Simulation summary

Crystal, Symmetry, Case, Functional, Remark, Result
rhombohedral Al4Zn, R-3m, -, r2SCAN, -, formation energy 0.02 eV atom⁻¹
monoclinic Sn5Se7, C2/m, -, Boltzmann equation in r²SCAN+rVV10, without scattering by electrons, "max-to-min anisotropy ratio of the phonon thermal conductivity at room temperature from r²SCAN BTE calculations 3.56; lattice thermal conductivity along the least conductive direction at room temperature (BTE, r2SCAN) 0.49 W/m-K; directionally averaged lattice thermal conductivity κ_L at room temperature from the r2SCAN phonon BTE 0.97 W/m-K; mean phonon thermal conductivity κ_ph at room temperature and 20 nm grain size calculated using r2SCAN with van der Waals corrections 0.678 W/m-K"
RbMn2Se4, P2/m, "double counting: following, bands: r2scan, kelvin: 600", r²SCAN+DMFT at 600 K, -, relative change in resistivity for a tenfold reduction in the assumed scattering rate 10 %; DMFT power factor in the paramagnetic state at 600 K 1.6 μW/(cm K²); κ_e(600 K) from paramagnetic DMFT 2.1 W/m-K
monoclinic Hg2MgSe3, Cc, -, HSE06, -, average volume per atom 28.4 A^3/atom
defect chalcopyrite CdGa2S4, I-4, -, HSE06, -, formation energy -0.82 eV atom⁻¹
beta-CaB4O7, -, -, HSE06, -, computed energy gap 8.54 eV
KHo2CuSe4, Cmcm, -, TASK, 4f levels left out, computed direct–fundamental bandgap difference (TASK) 0.12 eV
Cu2MoO5, C2/m, -, HSE06, -, computed energy gap 3.12 eV